DFT results

* RhAl5 [I4/mcm]: r2SCAN meta-GGA electrical resistivity due to phonon scattering at room temperature in the direction of highest conductivity, calculated with r²SCAN 42.87 uOhm cm
* Mg-Rh-Al compound MgRh4Al3 [I4/mmm, #139]: r2SCAN meta-GGA electrical resistivity due to phonon scattering at room temperature in the direction of highest conductivity, calculated with r²SCAN 2.74 uOhm cm
* Ni5Be4Si3 (nickel beryllium silicide) [R-3m, #166]: r2SCAN meta-GGA electrical resistivity due to phonon scattering at room temperature in the direction of highest conductivity, calculated with r²SCAN 5.87 uOhm cm, maximum-to-minimum directional resistivity ratio from the r²SCAN functional 2.28, ρph(77 K) from Ziman's formula with r2SCAN 0.48 uOhm cm, phonon-limited (1/ρ)(dρ/dT) at room temperature from r2SCAN 0.443 % per K, r2SCAN Drude scattering time τ at room temperature 25.6 fs, r2SCAN plasma frequency 5.15 eV
* W-Tc-Sn compound WTc2Sn [Fm-3m, #225]: r2SCAN meta-GGA electrical resistivity due to phonon scattering at room temperature in the direction of highest conductivity, calculated with r²SCAN 24.05 uOhm cm, maximum-to-minimum directional resistivity ratio from the r²SCAN functional 1, ρph(77 K) from Ziman's formula with r2SCAN 3.71 uOhm cm, phonon-limited (1/ρ)(dρ/dT) at room temperature from r2SCAN 0.36 % per K, r2SCAN Drude scattering time τ at room temperature 16.4 fs, r2SCAN plasma frequency 3.52 eV
* KIr2As2 (potassium iridium arsenide) [I4/mmm, #139]: r2SCAN meta-GGA electrical resistivity due to phonon scattering at room temperature in the direction of highest conductivity, calculated with r²SCAN 21.64 uOhm cm, maximum-to-minimum directional resistivity ratio from the r²SCAN functional 5.89, ρph(77 K) from Ziman's resistivity formula 5.41 uOhm cm, phonon-limited (1/ρ)(dρ/dT) at room temperature from r2SCAN 0.35 % per K, r2SCAN Drude scattering time τ at room temperature 13.9 fs, r2SCAN plasma frequency 3.43 eV
* YbGaAl [P63mc]: r2SCAN meta-GGA electrical resistivity due to phonon scattering at room temperature in the direction of highest conductivity, calculated with r²SCAN 13.91 uOhm cm, maximum-to-minimum directional resistivity ratio from the r²SCAN functional 2.9, ρph(77 K) from Ziman's formula with r2SCAN 2.65 uOhm cm, phonon-limited (1/ρ)(dρ/dT) at room temperature from r2SCAN 0.369 % per K, r2SCAN Drude scattering time τ at room temperature 61.8 fs, r2SCAN plasma frequency 2.11 eV
* Sr-Pt-Zn compound SrPt2Zn2 [I4/mmm, #139]: r2SCAN meta-GGA electrical resistivity due to phonon scattering at room temperature in the direction of highest conductivity, calculated with r²SCAN 11.67 uOhm cm, maximum-to-minimum directional resistivity ratio from the r²SCAN functional 1.07, ρph(77 K) from Ziman's formula with r2SCAN 2.46 uOhm cm, phonon-limited (1/ρ)(dρ/dT) at room temperature from r2SCAN 0.347 % per K, Drude transport lifetime τtr at room temperature 16.3 fs, r2SCAN plasma frequency 4.97 eV
* Mg2PtSi (magnesium platinum silicide) [P6_3/mmc, #194]: r2SCAN meta-GGA electrical resistivity due to phonon scattering at room temperature in the direction of highest conductivity, calculated with r²SCAN 9.01 uOhm cm, maximum-to-minimum directional resistivity ratio from the r²SCAN functional 8.26, ρph(77 K) from Ziman's formula with r2SCAN 1.86 uOhm cm, phonon-limited (1/ρ)(dρ/dT) at room temperature from r2SCAN 0.38 % per K, r2SCAN Drude scattering time τ at room temperature 18.0 fs, r2SCAN plasma frequency 4.62 eV
* ZrNi2Pt [Cmcm]: r2SCAN meta-GGA electrical resistivity due to phonon scattering at room temperature in the direction of highest conductivity, calculated with r²SCAN 17.79 uOhm cm, maximum-to-minimum directional resistivity ratio from the r²SCAN functional 1.61, ρph(77 K) from Ziman's formula with r2SCAN 3.29 uOhm cm, phonon-limited (1/ρ)(dρ/dT) at room temperature from r2SCAN 0.366 % per K, r2SCAN Drude scattering time τ at room temperature 36.3 fs, r2SCAN plasma frequency 2.45 eV
* SrPdPtH3 (strontium palladium platinum hydride) [I4mm, #107]: r2SCAN meta-GGA electrical resistivity due to phonon scattering at room temperature in the direction of highest conductivity, calculated with r²SCAN 31.94 uOhm cm, maximum-to-minimum directional resistivity ratio from the r²SCAN functional 3.24, ρph(77 K) from Ziman's formula with r2SCAN 7.25 uOhm cm, phonon-limited (1/ρ)(dρ/dT) at room temperature from r2SCAN 0.452 % per K, r2SCAN Drude scattering time τ at room temperature 6.8 fs, r2SCAN plasma frequency 4.15 eV
* Y-Be-Al compound YBe2Al2 [I4/mmm, #139]: r2SCAN meta-GGA electrical resistivity due to phonon scattering at room temperature in the direction of highest conductivity, calculated with r²SCAN 7.72 uOhm cm, maximum-to-minimum directional resistivity ratio from the r²SCAN functional 1.84, ρph(77 K) from Ziman's formula with r2SCAN 0.69 uOhm cm, relative temperature coefficient of the electron-phonon resistivity, d(ln ρ)/dT, at room temperature 0.45 % per K, r2SCAN Drude scattering time τ at room temperature 20.4 fs, r2SCAN plasma frequency 5.13 eV
* NbVB4 (niobium vanadium boride) [P6/mmm, #191]: r2SCAN meta-GGA electrical resistivity due to phonon scattering at room temperature in the direction of highest conductivity, calculated with r²SCAN 10.10 uOhm cm, maximum-to-minimum directional resistivity ratio from the r²SCAN functional 1.12, ρph(77 K) from Ziman's formula with r2SCAN 0.64 uOhm cm, relative temperature coefficient of the electron-phonon resistivity, d(ln ρ)/dT, at room temperature 0.466 % per K, r2SCAN Drude scattering time τ at room temperature 10.7 fs, r2SCAN plasma frequency 6.61 eV
* Zr2ZnH2 [I4/mmm]: r2SCAN meta-GGA electrical resistivity due to phonon scattering at room temperature in the direction of highest conductivity, calculated with r²SCAN 40.58 uOhm cm
* CaBeAl2Si (calcium beryllium aluminum silicide) [I4mm, #107]: r2SCAN meta-GGA electrical resistivity due to phonon scattering at room temperature in the direction of highest conductivity, calculated with r²SCAN 17.98 uOhm cm, maximum-to-minimum directional resistivity ratio from the r²SCAN functional 2.05, ρph(77 K) from Ziman's formula with r2SCAN 2.03 uOhm cm, relative temperature coefficient of the electron-phonon resistivity, d(ln ρ)/dT, at room temperature 0.41 % per K, r2SCAN Drude scattering time τ at room temperature 16.2 fs, r2SCAN plasma frequency 3.73 eV
* Ca3N (calcium nitride) [P-3m1, #164]: r2SCAN meta-GGA electrical resistivity due to phonon scattering at room temperature in the direction of highest conductivity, calculated with r²SCAN 5.77 uOhm cm, maximum-to-minimum directional resistivity ratio from the r²SCAN functional 53.76, ρph(77 K) from Ziman's formula with r2SCAN 1.17 uOhm cm, phonon-limited (1/ρ)(dρ/dT) at room temperature from r2SCAN 0.38 % per K, r2SCAN Drude scattering time τ at room temperature 80.9 fs, r2SCAN plasma frequency 2.66 eV
* Zr2Sn [P63/mmc]: r2SCAN meta-GGA electrical resistivity due to phonon scattering at room temperature in the direction of highest conductivity, calculated with r²SCAN 28.05 uOhm cm, maximum-to-minimum directional resistivity ratio from the r²SCAN functional 3.24, ρph(77 K) from Ziman's formula with r2SCAN 8.29 uOhm cm, phonon-limited (1/ρ)(dρ/dT) at room temperature from r2SCAN 0.36 % per K, r2SCAN Drude scattering time τ at room temperature 33.5 fs, r2SCAN plasma frequency 1.68 eV